Computed values

compound, space group, system, theory, remark, result
NiCu₈Ga₆, R-3, -, HSEsol, -, calculated band gap E_g 0.00 eV
Ba₂SiTe₄, P2₁/m, "Sr on the Ba site (site 2 of 2), substituted fraction x = 1/8", GW (G₀W₀@r2SCAN), -, calculated maximum bandgap in the neighbourhood of the Fermi energy 2.140 eV; calculated energy of the lowest unoccupied state relative to the highest occupied state 2.140 eV
SiTe, P-3m1, "sheet, 1 layer", r2SCAN+rVV10, -, formation energy 0.11 eV atom⁻¹
LiVF₄, Cmmm, "(010) slab, slab thickness = 10.0 Å", r2SCAN, -, net magnetization 0.33 μB per atom
Zr₃TiSeTe₇, P3m1, "neutral Ti on the Te site (site 6 of 7), relative to the pure elements, supercell of 36 atoms", rVV10, -, formation energy 3.48 eV
BaRu2Ge2, Fddd, "(010) surface, 13.1 Å film", HSE06, -, average DOS within approximately ±0.2 eV of the Fermi level 0.401 states/eV per atom
Ca₂CoCuN₂, Pmmm, -, r2SCAN+rVV10, -, largest on-site spin moment 1.446 μB
CuHg₂AlSe₄, I-4, -, TM, -, atomic volume 24.9 Å³/atom
indium arsenide, -, "P on the In site, substituted fraction x = 1/16", r2SCAN, -, cell parameter a 6.100 Å; mean dopant–neighbour distance over the 4 closest atoms 2.539 Å; volume change per atom -0.380 %
RuZnO4, P2/c, "(001) surface, 10.0 Å film", LDA, -, average DOS within approximately ±0.2 eV of the Fermi level 0.584 states/eV per atom
MgLaRhSi₂, F222, -, HSE03, -, atomic volume 18.7 Å³/atom
Ni₆CoPt, P-6m2, -, r2SCAN, -, K_0 220 GPa
Fe₅Ir, Cmmm, -, SevenNet-l3i5 (machine-learned potential), -, wavenumber of the lowest-lying optical phonon at the Brillouin zone centre (negative if imaginary) 82.24 1/cm
IrIn, C2/m, "(100) slab, slab thickness = 6.5 Å", r2SCAN, "doubtful: the cells may differ in a second way, such as a distortion that only some of them made, so their differences needn't come from the stated change", specific surface energy 1.00 J/m2
CuAl₅, Pmmm, "(110) slab, slab thickness = 11.2 Å", HSE06, -, calculated band gap E_g 0.00 eV
Ta2TiSi3C6, P3m1, "neutral Si-on-Ta antisite (site 2 of 2), 36-atom cell, from the pure elements", PBEsol, -, formation energy -0.36 eV